## Al2TaPO8 in P2
DFT-PBE results
ΔEf: -2.54 eV/atom

## BaLaMn2O6 in P4/mmm, spins ferromagnetic
DFT (LDA) results
remark: doubtful: it includes the strain energy of another functional's geometry
ΔEf: -2.75 eV/atom

## PdNi3Ag2Sn2 in Pm
DFT-PBEsol results
remark: doubtful: it includes the strain energy of another functional's geometry
ΔEf: -0.10 eV/atom

## ZrTa2C3 in C2/m, C2/m order with 50% unlike pairs
DFT-PBEsol results
ΔEf: -0.78 eV/atom

## Zr2Cr6Fe11 in R-3m
DFT-PBE results
ΔEf: 0.04 eV/atom

## CdCu3S4 in P3m1
PET-MAD-S 1.6 (machine-learned potential) results
ΔEf: -0.36 eV/atom

## GaAl2NAs2 in P3m1
PET-OMAD-S (machine-learned potential) results
ΔEf: -0.37 eV/atom

## BaCaSn2O6 in P4/mmm
DFT (LDA) results
remark: doubtful: it includes the strain energy of another functional's geometry
ΔEf: -2.48 eV/atom

## CdZnSi2O6 in C2/c
DFT (LDA) results
remark: doubtful: it includes the strain energy of another functional's geometry
ΔEf: -2.43 eV/atom

## Li2AgCd in F-43m
rev-vdW-DF2 results
ΔEf: -0.23 eV/atom

## GaAlP2 in R3m
PET-MAD-S 1.6 (machine-learned potential) results
ΔEf: -0.63 eV/atom

## lithium zinc thiophosphate (LiZnPS4) in I-4
PET-MAD-S 1.6 (machine-learned potential) results
ΔEf: -0.83 eV/atom

## tungsten trisulphide (WS3) in P-42_1m
optB88-vdW results
ΔEf: -0.42 eV/atom

## Ta2Mo3C5 in P-6m2
DFT-PBE results
remark: doubtful: it includes the strain energy of another functional's geometry
ΔEf: -0.21 eV/atom

## La2BiAlO6 in P4/mmm
DFT-PBEsol results
ΔEf: -2.46 eV/atom

## Pb3ZrNb2O9 in P4/mmm
DFT-r2SCAN results
ΔEf: -2.38 eV/atom